NaLiRaSnS4 (space group I-4) (on the lattice of NaLiRaSnSe4) was studied in hybrid DFT (HSE06), where its computed direct band gap equals 3.436 eV and its median ħω of optical transitions equals 7.127 eV.